Simulation summary

r2SCAN predicts that Rh3Zn in R-3m has an a of 5.370 angstrom and a c of 19.67 angstrom.

PBEsol predicts that CaMg5Ga2 in C2/m has an a of 9.339 angstrom, a unit-cell edge length b of 10.48 angstrom, a c of 4.116 angstrom, a theoretical density of 2.764 g/cm3, a mean nearest-neighbor separation of 2.807 angstrom and a Ga–neighbour distance averaged over the 9 closest atoms of 2.900 angstrom.